Calculated properties

H at the Σ5 (210)[001] symmetric tilt grain boundary in bcc W, interstitial, 1.11 solute atoms per nm² by PBEsol with spin–orbit coupling + Landauer transport (remark: the same calculation in r2SCAN missed its lab check on pure metals' clean boundaries; may not be converged) → increase in resistance-area product over the clean boundary 0.010 fΩ m², specific resistance 1.60 fΩ m², electron reflection coefficient R (mean) 55.9 %, G/A (Landauer) 0.3491 ×10¹⁵ S/m²
silicon-containing Σ = 5 (001) twist boundary in face-centred cubic Cu, replacing Cu, 3.13 solute atoms per nm² by r2SCAN + Landauer transport (remark: this method missed its lab check on pure metals' clean boundaries; the solute changed the boundary's structure; may not be converged) → increase in resistance-area product over the clean boundary 0.144 fΩ m², specific resistance 0.302 fΩ m², electron reflection coefficient R (mean) 25.0 %, G/A (Landauer) 0.8294 ×10¹⁵ S/m²